Relaxed structures from a DFT study of these cases:
- an O vacancy with added H near the interface of amorphous ZrO2 on amorphous Al2O3
- an O vacancy near the interface of amorphous ZrO2 on amorphous Al2O3

They can include metastable forms and reference structures, such as a clean host or a free molecule. Learned potentials proposed many of the starting structures, and made any amorphous part.

A periodic cell (Al52HO157Zr40, charge +4, net moment 1 μB), relaxed in r2SCAN:
250
Lattice="11 0 0 0 11 0 0 0 23.5601" pbc="T T T"
O 0.681 4.519 0.111
Zr 10.982 6.543 0.213
Zr 1.107 9.494 0.291
Zr 4.585 2.245 0.433
O 2.317 0.151 0.522
O 9.575 3.082 0.53
O 3.836 5.389 0.519
O 6.873 7.179 0.531
Zr 8.066 1.786 0.782
O 9.764 8.091 1.046
Zr 7.864 8.869 1.022
Zr 4.378 10.022 1.083
O 8.475 10.905 1.367
O 1.286 7.687 1.456
O 4.256 7.769 1.493
O 0.822 1.904 1.617
O 7.436 4.957 1.558
O 6.183 9.792 1.817
Zr 5.399 5.754 1.908
O 4.268 1.04 2.013
O 4.988 3.64 2.038
Zr 10.964 3.735 2.126
O 10.171 5.696 2.079
O 0.545 10.01 2.234
O 6.921 1.612 2.567
Zr 2.019 0.616 2.758
O 3.173 9.826 2.789
O 1.681 4.256 2.915
Zr 10.637 8.249 2.908
O 8.436 8.991 3.109
Zr 8.386 5.354 3.312
O 3.952 6.102 3.42
O 6.693 6.67 3.393
Zr 2.998 7.877 3.352
Zr 7.398 10.782 3.401
Zr 5.194 2.34 3.598
O 9.548 3.583 3.623
O 1.201 7.105 3.925
O 3.298 1.616 4.144
O 9.041 0.703 4.233
O 7.023 3.93 4.186
O 9.444 7.003 4.312
O 0.988 0.758 4.491
Zr 2.693 4.779 4.471
O 6.056 9.591 4.495
O 4.494 3.901 4.715
O 10.974 9.071 4.833
Zr 7.503 7.952 4.865
Zr 8.391 2.505 5.029
O 6.5 1.483 5.194
O 3.501 8.159 5.369
Zr 10.413 10.847 5.533
O 1.71 3.345 5.607
Zr 0.119 7.165 5.745
O 8.548 9.587 5.742
O 7.585 6.031 5.761
Zr 6.013 4.691 5.929
Zr 2.388 1.413 5.991
O 1.746 5.853 6.014
Zr 4.858 9.466 6.187
O 10.065 1.981 6.298
O 4.214 0.436 6.398
O 10.261 5.393 6.416
O 7.735 3.533 6.702
O 6.502 8.294 6.666
O 4.301 5.661 6.79
O 1.404 10.84 6.79
O 4.914 3.191 7.12
Zr 0.746 4.163 7.189
O 1.045 8.08 7.328
Zr 2.959 6.96 7.421
Zr 5.869 1.416 7.472
Zr 8.529 5.371 7.612
O 10.034 10.455 7.6
O 7.851 0.78 7.731
Zr 7.944 9.52 7.666
O 1.69 2.379 7.943
O 9.043 7.554 7.904
O 3.716 8.785 7.988
O 5.901 10.317 7.983
O 6.519 5.328 8.073
Zr 9.618 1.586 8.263
O 10.046 3.755 8.426
Zr 0.862 9.865 8.425
O 1.519 5.615 8.486
Zr 4.952 4.352 8.754
O 4.257 1.096 9.093
O 6.21 2.707 9.261
O 3.883 6.266 9.44
Zr 4.391 10.036 9.512
O 0.095 0.741 9.553
O 8.721 5.657 9.639
O 8.665 9.495 9.672
Zr 2.243 1.756 9.827
O 3.22 3.742 9.785
O 2.314 10.582 9.754
Zr 9.588 7.511 9.948
O 9 2.159 10.134
O 0.482 8.493 10.107
O 5.932 8.506 10.161
Zr 2.03 5.287 10.376
O 0.896 3.615 10.628
Zr 9.616 4.051 10.607
O 5.765 10.883 10.918
Zr 5.562 1.844 10.951
Zr 4.733 7.192 11.046
O 10.821 5.993 11.081
O 3.509 8.795 11.137
O 5.311 4.251 11.212
Zr 7.406 9.674 11.246
Zr 10.194 0.912 11.472
O 3.662 1.79 11.501
H 4.409 4.291 11.573
O 8.575 7.857 11.634
O 1.283 1.412 11.844
Zr 1.525 9.033 11.81
O 8.227 0.423 11.956
O 3.118 6.085 12.013
O 8.214 4.405 12.074
O 6.297 6.533 12.234
O 10.21 2.797 12.288
O 10.915 10.118 12.33
Al 0.927 3.182 12.405
Al 6.558 4.776 12.364
O 6.424 2.208 12.836
Al 10.809 6.239 12.862
Al 2.754 1.268 12.957
Al 7.659 7.348 13.14
O 1.099 7.484 13.06
O 0.773 4.803 13.242
O 7.084 9.094 13.184
O 2.128 10.462 13.427
Al 8.107 1.424 13.498
O 2.273 2.937 13.579
O 9.161 6.248 13.668
Al 2.753 6.597 13.748
O 4.252 0.642 13.795
O 9.825 0.798 13.854
O 3.569 8.201 14.025
O 6.648 4.604 14.101
Al 0.298 10.732 14.1
Al 8.428 4.579 14.212
Al 5.611 1.596 14.313
O 8.666 2.86 14.471
O 4.402 5.852 14.506
Al 3.644 10.026 14.458
O 7.009 0.534 14.664
Al 6.887 9.764 14.811
Al 1.562 4.127 14.87
O 6.824 7.263 14.879
O 0.875 1.228 15.072
Al 10.233 2.152 15.107
Al 4.961 7.545 15.058
Al 5.373 4.609 15.304
O 2.006 5.882 15.265
O 5.225 9.439 15.315
O 10.822 9.655 15.401
O 10.856 3.875 15.527
O 5.202 2.796 15.565
O 8.225 9.194 15.821
O 8.433 5.227 15.981
O 3.109 10.83 15.972
Al 8.196 7.339 16.094
Al 2.19 1.372 16.229
O 2.406 3.221 16.177
O 9.994 7.083 16.412
O 9.647 1.239 16.504
Al 10.201 5.195 16.616
Al 9.301 10.44 16.562
O 4.254 7.302 16.727
Al 0.054 8.483 16.694
Al 2.539 6.4 16.921
O 5.809 4.934 17.033
Al 5.498 2.389 17.343
Al 4.221 10.394 17.325
O 1.607 7.908 17.388
O 7.232 2.889 17.518
Al 7.581 4.713 17.5
O 5.334 0.706 17.617
O 0.713 5.633 17.588
O 7.315 7.142 17.64
Al 8.489 1.681 17.727
O 7.979 0.007 17.764
O 10.325 9.702 17.822
O 2.454 1.563 17.935
Al 5.556 7.598 17.93
Al 2.552 3.406 17.966
O 9.567 4.446 18.135
O 3.171 5.204 18.058
O 5.416 9.311 18.138
O 4.379 3.17 18.536
O 2.835 10.12 18.453
Al 4.872 4.961 18.639
Al 6.747 10.316 18.796
Al 2.027 8.688 18.946
O 1.097 3.695 19.02
O 9.101 2.057 19.306
O 7.554 5.132 19.25
Al 0.003 5.182 19.318
O 5.255 6.594 19.309
Al 7.962 6.998 19.427
Al 10.598 10.427 19.427
Al 2.529 0.588 19.492
O 7.578 8.892 19.585
O 0.71 0.739 19.709
O 9.714 6.82 19.669
Al 8.735 3.822 19.758
O 0.582 9.035 19.896
O 6.61 0.447 20.245
O 2.969 7.954 20.205
Al 0.774 2.45 20.338
O 1.035 6.282 20.302
O 2.566 2.147 20.418
O 5.235 4.447 20.431
Al 3.853 3.273 20.649
O 9.346 10.769 20.581
Al 8.185 1.264 20.688
O 10.231 4.148 20.714
Al 10.919 7.61 20.68
O 3.611 10.733 20.795
O 7.735 3.02 20.997
Al 5.707 6.096 21.117
Al 2.628 6.359 21.079
O 7.223 7.029 21.126
Al 7.167 8.777 21.298
Al 5.197 0.326 21.441
O 2.887 4.59 21.399
Al 3.886 8.962 21.365
O 4.945 2.243 21.61
O 5.576 9.422 21.603
Al 6.302 3.458 21.82
O 4.33 6.968 21.9
O 0.367 2.416 22.099
Al 9.427 10.624 22.343
O 0.021 8.115 22.375
O 8.384 1.03 22.47
O 6.383 5.077 22.499
Al 10.289 3.849 22.571
O 8.267 9.298 22.58
O 1.983 6.442 22.808
O 9.358 5.496 22.902
O 0.001 10.957 23.031
O 3.122 8.915 23.063
O 5.073 0.345 23.242
Al 2.46 4.575 23.174
Al 1.23 1.53 23.441
O 2.717 2.791 23.441
O 6.511 2.725 23.487
Al 7.689 5.71 23.483
Al 3.509 7.113 23.544

A periodic cell (Al52HO157Zr40, charge +3), relaxed in r2SCAN:
250
Lattice="11 0 0 0 11 0 0 0 23.5601" pbc="T T T"
O 0.696 4.511 0.174
Zr 0.007 6.55 0.214
Zr 4.586 2.229 0.399
Zr 1.059 9.453 0.356
O 2.276 0.128 0.531
O 9.571 3.108 0.547
O 3.796 5.359 0.515
O 7.024 7.221 0.538
Zr 8.089 1.799 0.795
Zr 8.007 8.887 1.018
O 10.023 8.255 1.051
Zr 4.473 9.977 1.066
O 8.571 10.922 1.378
O 1.475 7.58 1.512
O 4.335 7.703 1.454
O 0.833 1.928 1.632
O 7.425 4.962 1.584
O 6.292 9.784 1.752
Zr 5.37 5.728 1.918
O 4.326 1.004 1.957
O 4.989 3.612 2.013
O 10.216 5.82 2.14
Zr 0.029 3.767 2.183
O 0.665 9.897 2.344
O 6.959 1.572 2.564
Zr 2.047 0.543 2.689
O 3.279 9.78 2.744
Zr 10.7 8.049 3.037
O 8.509 8.908 3.094
Zr 2.97 7.822 3.247
O 1.591 4.188 3.254
Zr 8.345 5.339 3.365
O 3.925 6.058 3.416
O 6.649 6.668 3.408
Zr 7.527 10.765 3.42
Zr 5.233 2.311 3.545
O 9.527 3.6 3.581
O 9.161 0.76 4.122
O 3.353 1.473 4.054
O 6.987 3.891 4.149
O 1.306 7.012 4.076
O 1.01 0.771 4.415
O 9.448 6.96 4.391
O 6.09 9.573 4.408
O 4.431 3.788 4.679
Zr 2.707 4.882 4.729
Zr 7.515 7.943 4.85
O 10.963 8.952 4.939
Zr 8.464 2.491 5.018
O 6.609 1.402 5.172
O 3.536 8.335 5.366
Zr 10.479 10.831 5.466
O 8.504 9.742 5.59
O 7.61 5.97 5.666
Zr 2.452 1.377 5.832
Zr 5.921 4.723 5.84
O 1.96 3.322 5.989
Zr 10.959 7.108 6.061
Zr 4.969 9.656 6.115
O 10.065 1.933 6.274
O 10.234 5.114 6.291
O 1.676 5.853 6.333
O 4.241 5.859 6.257
O 4.272 0.569 6.367
O 7.625 3.461 6.664
O 6.592 8.386 6.657
O 1.404 10.907 6.745
O 5.001 3.329 7.116
Zr 3.122 7.263 7.128
Zr 6.073 1.622 7.394
Zr 0.678 4.141 7.403
O 1.226 8.141 7.387
Zr 8.5 5.266 7.508
O 10.092 10.39 7.5
O 9.47 7.347 7.588
Zr 7.983 9.723 7.559
O 7.993 0.825 7.755
O 6.404 5.463 7.908
O 3.897 8.954 7.95
O 5.973 10.498 7.87
Zr 9.852 1.513 8.322
O 0.971 2.263 8.388
O 9.785 3.73 8.428
Zr 0.951 9.921 8.439
O 0.748 5.656 8.783
O 2.996 3.98 8.872
Zr 5.078 4.377 8.861
O 4.444 1.447 8.991
O 6.497 2.85 9.197
O 3.835 6.4 9.349
O 2.448 10.899 9.426
O 8.627 5.737 9.523
O 8.611 9.168 9.469
Zr 4.465 10.267 9.455
O 10.829 0.199 9.717
Zr 2.527 2.023 9.722
Zr 9.716 7.377 9.855
O 9.11 2.033 10.156
Zr 2.074 5.426 10.186
O 0.614 8.385 10.174
O 5.854 8.631 10.176
O 6.068 0.044 10.597
Zr 9.358 4.04 10.569
Zr 5.782 1.99 10.893
O 1.868 3.649 10.984
Zr 4.595 7.362 11.008
O 5.081 4.151 11.059
O 3.437 9.052 11.091
Zr 7.489 9.618 11.138
O 10.717 5.734 11.185
O 3.838 1.52 11.365
Zr 10.27 0.907 11.508
O 8.639 7.772 11.575
O 7.788 4.155 11.684
O 1.337 1.359 11.885
O 2.88 6.443 11.922
O 8.296 0.32 11.973
Zr 1.48 8.831 11.963
O 10.415 2.989 12.081
O 6.169 6.527 12.135
Al 6.26 4.75 12.233
O 10.948 10.042 12.409
Al 1.134 3.134 12.465
Al 2.893 0.983 12.764
O 6.412 2.099 12.864
Al 10.759 5.991 12.926
Al 7.606 7.26 13.011
H 3.384 3.294 13.12
O 7.056 9.026 13.063
O 0.885 7.346 13.234
O 0.965 4.676 13.449
Al 8.079 1.354 13.472
O 2.693 2.727 13.49
O 2.126 10.405 13.487
O 9.036 5.978 13.555
O 4.348 0.429 13.697
O 9.871 0.892 13.795
Al 2.609 6.569 13.775
O 6.51 4.557 14.011
O 3.465 8.158 14.022
Al 0.313 10.767 14.105
Al 5.595 1.471 14.312
O 8.62 2.862 14.371
Al 8.245 4.558 14.372
O 4.271 5.768 14.44
Al 3.639 9.954 14.487
O 7.027 0.45 14.66
Al 6.852 9.669 14.708
O 6.788 7.22 14.8
O 0.886 1.363 15.011
Al 4.875 7.474 15.05
Al 10.186 2.203 15.09
Al 1.341 4.368 15.208
Al 5.254 4.541 15.269
O 5.209 9.338 15.253
O 1.929 6.025 15.375
O 10.78 9.749 15.437
O 5.134 2.707 15.542
O 10.666 3.941 15.598
O 8.164 9.197 15.79
O 3.153 10.906 15.95
O 8.315 5.245 16.043
Al 8.093 7.379 16.088
Al 2.197 1.439 16.191
O 2.345 3.308 16.189
O 9.876 7.142 16.355
O 9.588 1.268 16.463
Al 9.226 10.46 16.548
Al 10.118 5.313 16.725
O 4.215 7.26 16.721
Al 10.981 8.513 16.704
O 5.701 4.862 17.01
Al 2.289 6.402 17.086
Al 5.451 2.421 17.36
O 1.548 8.021 17.407
Al 4.163 10.463 17.374
O 7.189 2.898 17.497
Al 7.475 4.718 17.537
O 0.665 5.598 17.544
O 7.214 7.164 17.623
O 7.925 0.044 17.746
O 5.307 0.741 17.692
Al 8.463 1.71 17.73
O 10.233 9.722 17.829
O 2.446 1.587 17.908
Al 5.467 7.63 17.925
Al 2.482 3.433 18.019
O 5.351 9.346 18.117
O 9.519 4.471 18.187
O 3.094 5.229 18.166
O 2.784 10.155 18.451
O 4.327 3.19 18.571
Al 4.805 4.993 18.662
Al 6.685 10.361 18.781
Al 1.981 8.729 18.972
O 1.061 3.585 19.101
Al 0.079 5.09 19.234
O 9.059 2.097 19.305
O 7.483 5.16 19.258
O 5.212 6.618 19.313
Al 7.891 7.049 19.417
Al 10.563 10.432 19.424
Al 2.521 0.588 19.503
O 7.494 8.934 19.575
O 0.707 0.72 19.716
O 9.62 6.93 19.656
Al 8.726 3.884 19.789
O 0.538 9.052 19.912
O 1.004 6.28 20.235
O 2.936 7.964 20.204
O 6.587 0.465 20.255
Al 0.815 2.396 20.393
O 2.596 2.084 20.471
O 5.214 4.468 20.455
Al 3.851 3.259 20.64
Al 10.874 7.592 20.65
O 9.321 10.813 20.568
Al 8.159 1.3 20.691
O 10.198 4.214 20.756
O 3.613 10.697 20.782
O 7.718 3.055 21.009
Al 2.589 6.347 21.044
Al 5.684 6.114 21.133
O 7.182 7.058 21.121
Al 7.157 8.802 21.306
Al 5.179 0.316 21.434
O 2.851 4.569 21.369
Al 3.867 8.937 21.392
O 4.953 2.256 21.616
O 5.56 9.412 21.647
Al 6.293 3.484 21.842
O 4.29 6.962 21.902
O 0.352 2.419 22.122
Al 9.435 10.659 22.324
O 0.042 8.07 22.354
O 8.383 1.052 22.471
O 6.381 5.107 22.529
Al 10.285 3.862 22.589
O 8.312 9.307 22.553
O 1.953 6.404 22.77
O 9.383 5.518 22.956
O 0 10.945 23.045
Al 2.449 4.548 23.149
O 3.092 8.891 23.088
O 5.062 0.342 23.216
O 2.706 2.768 23.427
Al 1.212 1.517 23.458
O 6.52 2.732 23.495
Al 7.707 5.706 23.517
Al 3.452 7.09 23.555

A periodic cell (Al52HO157Zr40, charge +1), relaxed in r2SCAN:
250
Lattice="11 0 0 0 11 0 0 0 23.5601" pbc="T T T"
O 0.708 4.502 0.173
Zr 0.016 6.54 0.208
Zr 4.617 2.247 0.396
Zr 1.073 9.44 0.358
O 2.295 0.114 0.533
O 3.803 5.354 0.513
O 7.019 7.206 0.543
O 9.585 3.107 0.557
Zr 8.106 1.79 0.789
Zr 8.002 8.879 1.021
O 10.02 8.239 1.054
Zr 4.472 9.973 1.051
O 4.341 7.701 1.445
O 8.571 10.907 1.364
O 1.481 7.57 1.498
O 0.851 1.917 1.638
O 7.442 4.957 1.583
O 6.286 9.777 1.754
Zr 5.391 5.732 1.906
O 4.311 1.021 1.954
O 5.015 3.614 2.003
O 10.231 5.808 2.14
Zr 0.033 3.76 2.182
O 0.681 9.887 2.348
O 6.95 1.559 2.539
Zr 2.067 0.54 2.702
O 3.295 9.778 2.737
Zr 10.713 8.039 3.033
O 8.504 8.907 3.091
O 1.604 4.187 3.239
Zr 2.995 7.822 3.26
Zr 8.35 5.333 3.371
O 3.941 6.056 3.408
O 6.658 6.674 3.389
Zr 7.516 10.758 3.428
Zr 5.235 2.298 3.544
O 9.53 3.593 3.579
O 9.165 0.754 4.088
O 3.374 1.438 4.086
O 6.984 3.881 4.138
O 1.323 7.013 4.059
O 1.019 0.779 4.418
O 9.452 6.957 4.377
O 6.08 9.555 4.407
O 4.428 3.782 4.662
Zr 2.708 4.885 4.724
Zr 7.519 7.943 4.848
O 10.96 8.948 4.928
Zr 8.451 2.474 5.008
O 6.605 1.377 5.131
O 3.55 8.324 5.357
Zr 10.476 10.833 5.455
O 7.606 5.957 5.634
O 8.489 9.757 5.566
Zr 5.918 4.698 5.839
Zr 2.448 1.376 5.865
O 1.953 3.33 5.968
Zr 10.956 7.118 6.072
Zr 4.969 9.648 6.13
O 10.042 1.911 6.244
O 10.252 5.123 6.282
O 4.242 5.846 6.255
O 1.687 5.86 6.319
O 4.272 0.56 6.399
O 7.625 3.455 6.652
O 6.596 8.381 6.654
O 1.405 10.896 6.745
O 4.977 3.3 7.099
Zr 3.121 7.247 7.149
Zr 6.045 1.608 7.444
Zr 0.704 4.157 7.423
O 1.234 8.149 7.376
Zr 8.508 5.275 7.48
O 9.447 7.389 7.526
O 10.084 10.384 7.475
Zr 7.991 9.719 7.558
O 7.983 0.826 7.731
O 6.397 5.442 7.877
O 3.891 8.956 7.927
O 5.98 10.484 7.898
Zr 9.841 1.529 8.307
O 0.974 2.248 8.323
O 9.802 3.746 8.403
Zr 0.932 9.914 8.461
O 0.733 5.73 8.744
Zr 5.029 4.399 8.843
O 2.954 4.002 8.868
O 4.386 1.395 9.052
O 6.433 2.824 9.185
O 3.811 6.427 9.29
O 8.621 5.773 9.463
O 8.598 9.197 9.47
Zr 4.449 10.237 9.478
O 2.417 10.864 9.472
O 10.797 0.213 9.679
Zr 2.442 1.999 9.786
Zr 9.706 7.401 9.883
O 9.079 2.049 10.119
O 5.855 8.618 10.146
Zr 2.029 5.486 10.175
O 0.62 8.419 10.174
Zr 9.312 4.065 10.557
O 5.962 0.045 10.712
Zr 5.682 2.026 10.909
O 1.644 3.71 10.859
O 5.109 4.28 10.969
Zr 4.612 7.334 10.995
O 3.48 9.051 11.083
Zr 7.463 9.64 11.149
O 10.64 5.833 11.153
Zr 10.261 0.916 11.495
O 3.752 1.825 11.465
O 7.769 4.275 11.647
O 8.616 7.789 11.575
O 1.332 1.411 11.69
O 2.848 6.497 11.877
O 8.315 0.305 11.971
Zr 1.521 8.902 11.993
O 10.308 2.992 12.063
O 6.151 6.556 12.153
Al 6.215 4.758 12.28
Al 1.002 3.255 12.402
O 10.951 10.072 12.395
O 6.512 2.158 12.76
Al 2.767 1.258 12.88
Al 10.713 6.112 12.905
Al 7.588 7.269 13.042
O 7.065 9.048 13.061
O 0.866 7.44 13.232
O 0.871 4.828 13.312
Al 8.085 1.393 13.463
O 2.082 10.519 13.503
O 9.021 6.033 13.575
O 4.254 0.606 13.71
O 2.079 2.741 13.704
H 4.533 3.342 13.743
O 9.923 0.931 13.768
Al 2.594 6.572 13.757
O 6.569 4.605 14.034
O 3.38 8.221 13.994
Al 5.51 1.724 14.217
Al 0.289 10.75 14.162
O 8.656 2.877 14.37
Al 8.274 4.572 14.389
O 4.304 5.863 14.356
Al 3.633 10.043 14.451
O 6.949 0.534 14.579
Al 6.828 9.77 14.672
O 6.815 7.229 14.797
Al 1.51 4.098 14.931
Al 4.863 7.494 14.999
Al 10.212 2.176 15.129
Al 5.107 4.367 15.061
O 5.197 9.353 15.144
O 0.78 1.149 15.309
O 1.977 5.836 15.308
O 10.685 9.662 15.4
O 10.806 3.864 15.556
O 5.27 2.603 15.756
O 8.099 9.248 15.798
O 3.209 10.895 15.991
O 8.385 5.145 16.081
Al 8.093 7.423 16.073
O 2.424 3.223 16.22
Al 2.204 1.38 16.267
O 9.47 1.257 16.439
O 9.86 7.114 16.353
Al 9.194 10.454 16.568
Al 10.191 5.222 16.7
O 4.194 7.266 16.672
Al 10.961 8.48 16.689
O 5.645 4.858 16.981
Al 2.282 6.332 17
O 1.555 7.99 17.345
Al 4.154 10.453 17.429
Al 5.483 2.358 17.492
Al 7.373 4.739 17.485
O 0.689 5.609 17.559
O 7.21 7.147 17.592
O 7.191 2.907 17.676
O 7.913 0.034 17.803
Al 8.456 1.699 17.774
O 10.245 9.723 17.819
O 5.306 0.689 17.937
Al 5.455 7.588 17.869
O 2.497 1.546 17.981
Al 2.514 3.409 18.008
O 3.094 5.215 18.148
O 5.35 9.301 18.061
O 9.659 4.412 18.224
O 2.774 10.116 18.484
O 4.316 3.174 18.649
Al 4.795 4.987 18.625
Al 6.624 10.373 18.787
Al 1.982 8.664 18.93
O 1.14 3.557 19.139
Al 0.137 5.038 19.212
O 7.549 5.175 19.204
O 9.136 2.045 19.328
O 5.221 6.606 19.291
Al 7.875 7.05 19.395
Al 10.58 10.407 19.423
Al 2.535 0.552 19.548
O 7.433 8.925 19.568
Al 8.766 3.866 19.739
O 9.587 7.005 19.682
O 0.72 0.69 19.751
O 0.56 9.022 19.892
O 0.989 6.256 20.25
O 2.94 7.931 20.192
O 6.622 0.426 20.325
Al 0.837 2.368 20.416
O 5.245 4.464 20.452
O 2.608 2.03 20.558
Al 3.864 3.234 20.611
Al 10.873 7.585 20.649
O 9.339 10.759 20.579
Al 8.195 1.278 20.692
O 10.22 4.181 20.769
O 3.648 10.659 20.795
O 7.728 3.042 20.959
Al 2.587 6.324 21.03
Al 5.687 6.104 21.122
O 7.178 7.046 21.121
Al 7.157 8.793 21.301
O 2.874 4.553 21.364
Al 3.88 8.902 21.384
Al 5.199 0.301 21.457
O 4.97 2.25 21.616
O 5.563 9.384 21.707
Al 6.312 3.482 21.806
O 4.294 6.952 21.899
O 0.368 2.4 22.147
Al 9.452 10.633 22.33
O 0.057 8.069 22.358
O 8.442 1.06 22.47
O 6.386 5.094 22.531
Al 10.298 3.846 22.586
O 8.309 9.296 22.56
O 1.96 6.387 22.761
O 9.39 5.51 22.958
Al 2.462 4.537 23.142
O 3.09 8.877 23.083
O 0.014 10.927 23.056
O 5.089 0.353 23.234
O 2.725 2.766 23.446
Al 1.241 1.509 23.466
O 6.557 2.727 23.471
Al 7.713 5.697 23.509
Al 3.453 7.08 23.552
